With r2SCAN molecular dynamics, we obtain for the recoil ejection of Ti from the surface of initially bare TiN(100) slab with O in place of N at 5.6 per nm² (kick along the outward normal to the Ti atom, which has 3 Ti-N and 2 Ti-O bonds to the surface and lies 0.27 Å below the highest atom, 0.71 nm² cell at 0 K, one trajectory after a recoil of 7.839 eV) an E_kin,⊥ of the Ti atom at 9.51 fs of 6.91 eV, an E_kin,⊥ of the Ti atom at 20.18 fs of 5.51 eV, an E_kin,⊥ of the Ti atom at 32.49 fs of 3.83 eV, an E_kin,⊥ of the Ti atom at 44.83 fs of 2.58 eV, an E_kin,⊥ of the Ti atom at 61.64 fs of 1.63 eV and an E_kin,⊥ of the Ti atom at 84.1 fs of 1.14 eV.

Calculations on the gas-phase dissociation SeCl(OtBu)⁺ → Se(OtBu) + Cl⁺ with ωB97M-V//ωB97X-D3(BJ) (remark: not checked against measurements; the ion is at best metastable) yield a 0 K dissociation energy of 7.24 eV.

Calculations on the reaction Ti(NMe2)3* → Ti(NMe2)2* + NMe2* (further dissociation; following Ti(NMe2)4 → Ti(NMe2)3* + NMe2*; the grafted Ti is bonded to three N of the surface) on bare β-Si3N4(0001) (1.50 nm² cell) with transition-state theory on rev-vdW-DF2//r2SCAN+rVV10 (remark: not checked against measurements; the saddle may be that of another motion) yield a log10 of the forward rate constant in s⁻¹ from the reactant state at 100 °C of 5.0, a log10 of the forward rate constant in s⁻¹ from the reactant state at 200 °C of 6.7, a log10 of the forward rate constant in s⁻¹ from the reactant state at 300 °C of 7.8 and a log10 of the forward rate constant in s⁻¹ from the reactant state at 400 °C of 8.6.

With r2SCAN+rVV10//rev-vdW-DF2, we obtain for the reaction SiH3Cl* → SiH2Cl* + H* on Si-terminated PtSi(011) (axes b < a < c) precovered with 17.7 Pt per nm² (1.58 nm² cell) (remark: the same calculation in rev-vdW-DF2 missed its lab check on clean surfaces' barriers; the path may rise further; only an estimate, as no saddle converged; further bonds break past the saddle; the top lies below the separated reactants or products) an ETS relative to the gas-phase reactant of -0.77 eV.

With r2SCAN, we obtain for an O atom (bonded to 3 In; 3.43 Å from the defect) at an O vacancy with one H 4.1 Å away (charge -1; as H on metal; the missing O was bonded to 1 In and 2 Ga; the metals nearest to the vacant site are In at 1.6 Å, In at 1.6 Å, In at 2.9 Å, In at 3.2 Å and Ga at 3.5 Å) in indium gallium oxide (amorphous, 2 In per 1 Ga) (remark: such values missed their lab check; a learned potential made the glass; metals trap two of the electrons, and in HSE06 such forms are almost never as stable as charge +1; the sign means little, as η is near 1) an electric quadrupole coupling constant C_Q of the O-17 nucleus of -4.24 MHz and a quadrupole asymmetry parameter η of 0.95.

With ωB97X-D3(BJ), we obtain for the transition state for the oxidative addition reaction IrH(CO)3 + CH4 → IrH2(CH3)(CO)3 in the gas phase (singlet path) a length of the C-H bond being cleaved of 1.49 angstrom, a MBO of the breaking C–H bond of 0.44, a d(Ir–C) of the forming bond of 2.29 angstrom, an Ir–C Mayer bond order (forming bond) of 0.50, a d(Ir–H) of the forming bond of 1.65 angstrom and an Ir–H Mayer bond order (forming bond) of 0.52.

Calculations on one N atom captured by the Co monovacancy in CoSi (P213) (N next to 3 Si and 1 Co, including the vacancy's formation, N taken from N2 gas, removed Co referred to the pure element) with r2SCAN+rVV10 on rescaled r2SCAN geometries (remark: not checked against measurements) yield a dissolution energy neglecting zero-point vibrations of 3.36 eV and a heat of solution with the ZPE correction calculated in r2SCAN of 3.39 eV.

With r2SCAN, we obtain for Co substituting for Ti at the coincidence interface of C54 TiSi2(001) with Ti-terminated TiN(111) (one solute atom per 1.38 nm², matched at 7:19 surface cells, rotated by 4.2°, TiN strained by -3.1% and -3.6%, with a the shortest axis and c the longest) (remark: not checked against measurements; an idealized interface, with no sites tried inside the TiN; the host has moments that may be an artifact; the interface was relaxed in a higher electronic state; the fracture surfaces are metastable; the conductor would break within itself first) an E_seg,FS (substitutional site in bulk TiSi2, solute on the TiSi2 fracture surface, negative if favourable) of -2.06 eV.

With rev-vdW-DF2 on r2SCAN+rVV10 geometries, we obtain for an isolated C atom on unsupported graphene containing an SW(55-77) defect (remark: barely checked against measurements; bonds of the sheet break open; new bonds form within the sheet) an energy relative to an adatom on the pristine sheet, at its deepest site of -4.91 eV.

With r2SCAN+rVV10, we obtain for polar orthorhombic (Pca21) HfO2 with Y on 12.5% of the cation sites and compensating vacancies on 3.12% of the O sites ((111) film at 0% biaxial strain, one quasi-random Hf28Y4O62 cell, uniform polarization reversal through the tetragonal structure) (remark: the tetragonal structure is distorted) a volume per cation site (TS) of 33.64 Å3 and a calculated Eg (at the transition state) of 4.60 eV.

With HSE06 on r2SCAN geometries, we obtain for a Zn atom (bonded to 4 O at 1.95 to 2.00 Å) in gallium zinc oxide (amorphous, 1 Ga per 5 Zn) (defect-free, quenched sample 3) (remark: such values missed their lab check; a learned potential made the glass) a ⁶⁷Zn C_Q of -19.7 MHz.

With r2SCAN+rVV10, we obtain for a zero-bias junction of FE Hf0.5Zr0.5O2(001) (Pca2_1) with Ti-terminated TiN(111) on both sides (8 cation planes thick, ordered alloy, rock-salt TiN strained to fit the film, abrupt single-domain model, polarization counted from cubic fluorite, with Al in place of the metal of the electrode's first plane at its top interface, polarized toward the top interface, at the interface that the polarization points away from) (remark: not checked against measurements; the film became distorted at an interface) a distance between the film's outermost cation plane and the first electrode plane of 2.76 angstrom, a buckling Δz of the first electrode plane of 0.17 angstrom, a net Bader charge on the half of the electrode adjacent to the interface of 5.67 e/nm², a mean QTAIM charge of the outermost O atoms in the film of -1.40 e and a maximum protrusion of film oxygen beyond the film's outermost cations of 1.69 angstrom.